Calculated properties

| crystal | case | functional | ECN of N | d_mean(N), bond length [Å] |
|---|---|---|---|---|
| layered hexagonal (held flat) AlN with Mg on 16.7% of the cation sites and Hf on 16.7% of the cation sites | clamped to the wurtzite phase's (0001) plane at -3% biaxial strain, one quasi-random Al32Mg8Hf8N48 cell | r2SCAN+rVV10 | 3.2 | 1.827 |
| In+La co-substituted AlN in the zinc blende structure (cation site fractions: In 16.7%, La 16.7%) | stress-free, Al32In8La8N48 SQS supercell, one configuration | r2SCAN+rVV10 | 3.3 | 1.952 |